First-principles data

C₆Mo₅W in No. 38, -0.5% uniaxial strain along [001]; MACE-MPA-0 (machine-learned potential); strain energy Es: 0.370 meV/atom; uniaxial stress σ (positive in tension): -2.299 GPa
Ca3P4 in Fdd2; PBE+D3(BJ); computed energy gap: 0.9 eV